* beta-Si3N4 [P63/m], O on N's site, on the N site with 3 Si neighbours at a mean 1.74 Å, net spin 1 μB at charge -2 and 0 μB at charge -3, in a metastable form at charge -3: r²SCAN (remark: it has rearranged away from the named sites; one charge is never the lowest (negative U)) generalized coordinate change ΔQ, charge states -2/-3 1.85 amu^½ Å, max. atomic displacement, -2/-3 0.18 angstrom
* 4H-SiC, S atom occupying a Si lattice site (S_{Si}), at the k site of Si, total magnetic moment 1 μ_B for q = +1 and 0 μ_B for q = 0: HISS (remark: the same atoms are lower as another defect) generalized coordinate change ΔQ, charge states +1/0 0.93 amu^½ Å, max. atomic displacement, +1/0 0.10 angstrom